DFT results

r²SCAN gives a neutral vacant silicon site (site 3 of 3) in SiSn (Imm2, no. 44) (calculated in a cell of 30 atoms) an average displacement of first-nearest-neighbor atoms away from the defect site of -0.459 Å and a largest displacement magnitude among host-lattice atoms of 1.980 Å.

RPBE predicts that a Ti₂Mo₃(100) slab (C2/m, no. 12) (d_slab = 19.0 Å) has a calculated energy band gap of 0.00 eV.